{"compound": "cubic Tl2PtF6", "space_group": "Fm-3m, No. 225", "method": "HSE06 hybrid DFT", "computed band-gap energy [eV]": 4.44}
{"compound": "cubic Rb2NiCl6", "space_group": "Fm-3m, No. 225", "method": "DD-r²SCANH with spin-orbit coupling", "computed band-gap energy [eV]": 2.40}
{"compound": "tetragonal LaYbAs", "space_group": "P4/nmm, No. 129", "method": "r²SCAN+rVV10", "computed band-gap energy [eV]": 0.00}
{"compound": "rhombohedral KAgBi2Te4", "space_group": "R-3m, No. 166", "method": "HSE06 hybrid DFT", "computed band-gap energy [eV]": 1.23}
{"compound": "cubic HfNiBi", "space_group": "F-43m, No. 216", "method": "r2SCAN meta-GGA", "computed band-gap energy [eV]": 0.00}
{"compound": "trigonal Hf2ON2", "space_group": "P-3m1, No. 164", "method": "HSE06 hybrid DFT", "computed band-gap energy [eV]": 2.84}
{"compound": "LuBr3", "space_group": "R-3c", "method": "HSE06 hybrid DFT", "computed band-gap energy [eV]": 4.92}
{"compound": "MgNiCl4", "space_group": "R-3m", "method": "r²SCAN+U", "computed band-gap energy [eV]": 3.28}